Ba6TeSe2S3 (space group C2/m); r2SCAN+rVV10; electron mass (along b) 0.42 m_e; electron mass (at 17° from the normal to the ab plane) 0.43 m_e; electron mass (at 17° from a) 0.44 m_e
Cl4K2Ni (space group I4/mmm); r2SCAN+U+rVV10; electron mass (in the ab plane) 1.7 m_e
O7P2SnZn (space group P-1); r²SCAN; electron mass (at 26° from [10−1]) 0.48 m_e; electron mass (at 7° from b) 1.3 m_e; electron mass (at 15° from [101]) 2.6 m_e
BaPdSe2 (space group Cmcm); r2SCAN+rVV10; electron mass (along c) 0.28 m_e; electron mass (along a) 0.59 m_e; electron mass (along b) 0.74 m_e
F2Na2O5U2 (space group I4/mmm); r2SCAN+U; electron mass (in the ab plane) 6.1 m_e
Mn2CrF6 (space group P42/mnm); r2SCAN+U; electron mass (in the ab plane) 1.7 m_e; electron mass (along c) 1.8 m_e
CF2NaO3Yb (space group Pnma); r²SCAN; electron mass (along a) 13 m_e
magnesium gallium selenide (space group I-42m); r2SCAN+rVV10; electron mass (in the ab plane) 0.17 m_e; electron mass (along c) 0.21 m_e
magnesium tetraphosphide (space group P2_1/c); r²SCAN; electron mass (at 27° from the normal to the bc plane) 0.28 m_e; electron mass (at 27° from c) 0.70 m_e; electron mass (along b) 0.92 m_e
Br5IRb2Zr (space group I4mm); r2SCAN+rVV10; electron mass (in the ab plane) 2.3 m_e; electron mass (along c) 1.1 m_e
LiNdOSe (space group P4/nmm); r²SCAN; electron mass (in the ab plane) 0.34 m_e; electron mass (along c) 1.6 m_e
NaBC6H3F5 (space group P2_1); r2SCAN+rVV10; electron mass (along b) 0.64 m_e; electron mass (at 23° from a) 0.69 m_e; electron mass (at 4° from [10−1]) 0.89 m_e
Cs3H4Rb (space group I4/mmm); r2SCAN+rVV10; electron mass (in the ab plane) 0.54 m_e; electron mass (along c) 0.50 m_e
Cu2MoO5 (space group C2/m); r²SCAN; electron mass (at 19° from the normal to the bc plane) 6.2 m_e; electron mass (along b) 7.0 m_e; electron mass (at 19° from c) 11 m_e
HfMnNa2Te4 (space group P2/m); r2SCAN+rVV10; electron mass (along b) 0.16 m_e; electron mass (along [101]) 0.86 m_e; electron mass (at 3° from [10−1]) 34 m_e
C23H13NO2 (space group P2_1/m); r2SCAN+rVV10; electron mass (along b) 4.3 m_e; electron mass (at 9° from a) 23 m_e
Sr3CoRuO6 (space group C2/c); r2SCAN+U; electron mass (along b) 4.4 m_e; electron mass (normal to the bc plane) 4.5 m_e
BaFeTeO6 (space group P312); r2SCAN+U; electron mass (in the ab plane) 1.6 m_e; electron mass (along c) 5.0 m_e
CrMnO4V (space group Imma); r2SCAN+U; electron mass (along b) 5.7 m_e; electron mass (along a) 6.3 m_e; electron mass (along c) 6.7 m_e
NaPS4Sr (space group P2_1/m); r2SCAN+rVV10; electron mass (along b) 0.57 m_e; electron mass (at 7° from [10−1]) 0.68 m_e; electron mass (at 6° from [101]) 2.3 m_e
Cl6CsDyMn (space group P312); r2SCAN+U+rVV10; electron mass (in the ab plane) 4.3 m_e; electron mass (along c) 22 m_e
MgIn2TiO6 (space group R3); r²SCAN; electron mass (in the ab plane) 0.41 m_e; electron mass (along c) 0.84 m_e
MgZrSe3 (space group P21/m); r2SCAN+rVV10; electron mass (along b) 0.26 m_e; electron mass (along a) 3.5 m_e; electron mass (normal to the ab plane) 6.1 m_e
arsenic pentaselenide (space group Fdd2); r2SCAN+rVV10; electron mass (along c) 0.77 m_e; electron mass (along a) 0.98 m_e; electron mass (along b) 1.6 m_e
K2N4PTa (space group I-4); r²SCAN; electron mass (in the ab plane) 0.99 m_e; electron mass (along c) 1.1 m_e
C12H8N6O2S (space group C2/c); r2SCAN+rVV10; electron mass (at 11° from the normal to the bc plane) 1.7 m_e; electron mass (at 11° from c) 1.9 m_e; electron mass (along b) 12 m_e
C9H16N2O3 (space group P-1); r2SCAN+rVV10; electron mass (at 4° from c) 2.5 m_e; electron mass (at 8° from the normal to the bc plane) 4.6 m_e; electron mass (normal to the ac plane) 41 m_e
Cd5Cl12Sr (space group C2/m); r2SCAN+rVV10; electron mass (along a) 0.39 m_e; electron mass (along b) 0.39 m_e; electron mass (normal to the ab plane) 0.52 m_e
Cu2GeS3TeZn (space group Cm); r²SCAN; electron mass (along b) 0.16 m_e; electron mass (at 2° from c) 0.18 m_e; electron mass (at 2° from the normal to the bc plane) 0.21 m_e
Br6CsNaPt (space group P312); r2SCAN+rVV10; electron mass (in the ab plane) 6.0 m_e; electron mass (along c) 4.9 m_e
AgAsO4Pb (space group P-1); r²SCAN; electron mass (at 28° from [111]) 0.56 m_e; electron mass (at 15° from [01−1]) 0.73 m_e; electron mass (at 13° from [1−1−1]) 1.6 m_e
Ga2I8Sr (space group C2/m); r2SCAN+rVV10; electron mass (normal to the bc plane) 0.39 m_e; electron mass (along b) 0.80 m_e; electron mass (along c) 1.6 m_e